DFT results

PET-OMat, harmonic, on a structure that the potential relaxed and DFT didn't run on CaMnHf2Se6 [C2/m] finished: lowest zone-center optical phonon frequency (MLIP, imaginary shown as negative) = 52 cm^-1, ω_max(Γ) (MLIP, no LO-TO splitting) = 214 cm^-1, lowest phonon frequency at cell-doubling wavevectors from a machine-learning potential (negative if imaginary) = 22 cm^-1, imaginary soft-mode frequency from an ML potential (most negative value, 0 if none) = 0 cm^-1, highest phonon frequency from a machine-learned interatomic potential = 231 cm^-1, MLIP-predicted mean phonon wavenumber = 126 cm^-1
GGA-PBEsol run on Zr12Co4C11N [Pmmm, No. 47] finished: average volume per atom = 12.7 Å³ per atom
r2SCAN meta-GGA run on VNiB [P-62m, No. 189] finished: crystal density = 7.06 g/cm3, energy above the lowest-energy combination of other phases = 98 meV/atom, E_coh per atom = 5.69 eV per atom, Fermi-level density of states = 0.45 per eV per atom
r2SCAN+rVV10 run on PbBiTe3 (20-25) [R-3, No. 148] (remark: perhaps lowered by a distortion) finished: E_surf = 0.18 J m-2
r2SCAN meta-GGA run on La2TiN3 [Immm, No. 71] finished: crystal density = 6.38 g/cm3, energy above the lowest-energy combination of other phases = 112 meV/atom
r2SCAN+rVV10 run on YC [P-6m2, No. 187] finished: largest local moment = 0.08 μB, saturation magnetisation μ_0M_s = 0.04 T, magnitude of the spin polarisation P at the Fermi energy = 30 %
r2SCAN+U run on CuCrTiO4 [P21/m, No. 11] finished: calculated minimum vertical gap between the valence and conduction bands = 1.38 eV
r2SCAN+rVV10 run on rock salt ZnS, spin polarisation off finished: crystal density = 5.05 g/cm3, E_coh per atom = 3.07 eV per atom; vs expt.: ZnS (phase not stated): cohesive energy 602 kJ/mol (heats of formation); ZnS (α (hexagonal), P63mc): density 4.09 g/cm³ (theoretical density)
r2SCAN meta-GGA run on YZnGaO4 [Cm] finished: average volume per atom = 12.3 Å³ per atom
r2SCAN+rVV10 run on CuMnOSe [Pc, No. 7] finished: average volume per atom = 16.0 Å³ per atom
r2SCAN meta-GGA run on Zr3Si2 [P4/mbm, No. 127] finished: average volume per atom = 18.7 Å³ per atom
r2SCAN+U run on Fe11O16 [Cc] finished: saturation magnetisation μ_0M_s = 0.00 T, E(lowest non-FM order) − E(FM) = -236 meV per magnetic atom